DFT results

Task: estimate the HSEsol result for LaHfSbO6 (P312).
Answer: calculated band gap 5.11 eV

Task: estimate the OFR2 result for intermetallic Au2Cu3 (R-3m).
Answer: density of states within about 0.2 eV of the Fermi level 0.295 states/eV per atom